Calculated properties

[transition-state theory on RPBE//r2SCAN+rVV10] amorphous SiO2 with 4.1 OH/nm², reaction O-H* + SiHCl3 → O-SiHCl2* + HCl (first ligand exchange), 1.45 nm² supercell (remark: r2SCAN+rVV10 missed its lab check on barriers; one patch of a glass that a learned potential made): log10 of the gas-surface reaction rate in s⁻¹ per free site at a reactant gas pressure of 1 Torr and 100 °C = -16.4, log10 of the gas-surface reaction rate in s⁻¹ per free site at a reactant gas pressure of 1 Torr and 200 °C = -12.9, log10 of the gas-surface reaction rate in s⁻¹ per free site at a reactant gas pressure of 1 Torr and 300 °C = -10.6, log10 of the gas-surface reaction rate in s⁻¹ per free site at a reactant gas pressure of 1 Torr and 400 °C = -8.9
[transition-state theory on rev-vdW-DF2//r2SCAN+rVV10] Si(100)-(2×1):H, one H per surface dimer atom, reaction Si-H* + HfBr4 → Si-HfBr3* + HBr (ligand exchange on a hydrogen-ended surface), 1.18 nm² supercell (remark: not checked against measurements; the products lie above the transition state): log10 of the gas-surface reaction rate in s⁻¹ per free site at a reactant gas pressure of 1 Torr and 100 °C = -15.6, log10 of the gas-surface reaction rate in s⁻¹ per free site at a reactant gas pressure of 1 Torr and 200 °C = -12.0, log10 of the gas-surface reaction rate in s⁻¹ per free site at a reactant gas pressure of 1 Torr and 300 °C = -9.7, log10 of the gas-surface reaction rate in s⁻¹ per free site at a reactant gas pressure of 1 Torr and 400 °C = -8.0, common logarithm of the rate constant in s⁻¹ for the adsorbed reactant to cross the barrier at 100 °C = -8.3, common logarithm of the rate constant in s⁻¹ for the adsorbed reactant to cross the barrier at 200 °C = -3.7